First-principles data

DFT (r2SCAN) gives HfRhPtCu intermetallic (Pmmm) an interband ε2 (0.5 eV) of 7.7, an interband ε2 (0.75 eV) of 9.6, an interband ε2 (1 eV) of 13, an interband ε2 (1.25 eV) of 17, an interband ε2 (1.5 eV) of 24 and an interband ε2 (2 eV) of 36.
DFT (r2SCAN) gives Mg3ZrPd4 (P4/mmm) an interband ε2 (0.5 eV) of 118, an interband ε2 (0.75 eV) of 55, an interband ε2 (1 eV) of 30, an interband ε2 (1.25 eV) of 21, an interband ε2 (1.5 eV) of 14 and an interband ε2 (2 eV) of 10.
DFT (r2SCAN) predicts that Ca5MgZn2 intermetallic (I4/mcm) has an interband ε2 (0.5 eV) of 80, an interband ε2 (0.75 eV) of 40, an interband ε2 (1 eV) of 24, an interband ε2 (1.25 eV) of 15, an interband ε2 (1.5 eV) of 11 and an interband ε2 (2 eV) of 5.1.
DFT (r2SCAN) gives Zr4AgZn intermetallic (P4/mmm) an interband ε2 (0.5 eV) of 57, an interband ε2 (0.75 eV) of 40, an interband ε2 (1 eV) of 31, an interband ε2 (1.25 eV) of 30, an interband ε2 (1.5 eV) of 32 and an interband ε2 (2 eV) of 22.
DFT (r2SCAN) gives Rh3Sb (Pm-3m) an interband ε2 (0.5 eV) of 17, an interband ε2 (0.75 eV) of 20, an interband ε2 (1 eV) of 34, an interband ε2 (1.25 eV) of 30, an interband ε2 (1.5 eV) of 45 and an interband ε2 (2 eV) of 52.
DFT (r2SCAN) gives ScPdAs (scandium palladium arsenide) (Pnma) an interband ε2 (0.5 eV) of 7.4, an interband ε2 (0.75 eV) of 15, an interband ε2 (1 eV) of 15, an interband ε2 (1.25 eV) of 14, an interband ε2 (1.5 eV) of 20 and an interband ε2 (2 eV) of 23.
DFT (r2SCAN) predicts that Ca2RhSn2 (C2/m) has an interband ε2 (0.5 eV) of 29, an interband ε2 (0.75 eV) of 23, an interband ε2 (1 eV) of 20, an interband ε2 (1.25 eV) of 17, an interband ε2 (1.5 eV) of 17 and an interband ε2 (2 eV) of 13.
DFT (r2SCAN) gives La2Pd3PtGa2 intermetallic (P3m1) an interband ε2 (0.5 eV) of 99, an interband ε2 (0.75 eV) of 43, an interband ε2 (1 eV) of 25, an interband ε2 (1.25 eV) of 14, an interband ε2 (1.5 eV) of 10 and an interband ε2 (2 eV) of 8.3.